Simulation summary

PBEsol on HSE06 geometries run on c-In2O3, Zn–Al defect pair (ZnIn–AlIn), charge 0, spin 1/2, on the In site with 6 O at a mean 2.18 Å and the In site with 6 O at a mean 2.19 Å, about C1 symmetry, nucleus: In with 6 O at 2.13 to 2.35 Å, 2.35 Å from the atom with the most spin (remark: a lower, rearranged state exists; the isotropic part lacks core polarization) finished: isotropic ¹¹⁵In hyperfine coupling a = -45.6 MHz, axial ¹¹⁵In hyperfine coupling b (A∥ = a + 2b) = -1.92 MHz
r²SCAN on HSE06 geometries run on zincblende InP, substitutional Fe impurity at the In site (FeIn), charge -1, spin 2, about D2d symmetry, nucleus: In with 4 P at 2.56 Å, 8.34 Å from the atom with the most spin, mean of 4 alike (remark: the isotropic part lacks core polarization; in a test radical the isotropic part was over 25% off the all-electron value) finished: isotropic ¹¹⁵In hyperfine coupling a = 3.18 MHz, axial ¹¹⁵In hyperfine coupling b (A∥ = a + 2b) = 0.20 MHz